We ran PBEsol on HSE06 geometries on the Au interstitial (Auᵢ) in hexagonal GaN (charge +2, spin 1/2, about Cs symmetry, nucleus: Ga with 4 N at 1.90 to 2.01 Å and 1 Ga at 2.73 Å, 5.69 Å from the atom with the most spin) (remark: the sign means little, as η is near 1) and found that its ⁶⁹Ga quadrupole coupling constant is -30.0 MHz.

We ran PBEsol on HSE06 geometries on a F substitutional on O complexed with a Ti substitutional on Ga (FO–TiGa) in β-Ga₂O₃ (charge +1, spin 1/2, on the O site with 3 Ga at a mean 1.91 Å and the Ga site with 6 O at a mean 2.00 Å, about C1 symmetry, nucleus: Ga with 4 O at 1.83 to 1.88 Å, 3.45 Å from the atom with the most spin) and found that its ⁶⁹Ga quadrupole coupling constant is 18.7 MHz and its atomic spin population (Voronoi partitioning) is 0.002 electrons.